Q: What does HSE06 give for a (101) slab of Ca2 Pd3 Sc1 [P4/mmm, no. 123] (film thickness 9.6 Å)?
A: The calculated Eg is 0.00 eV.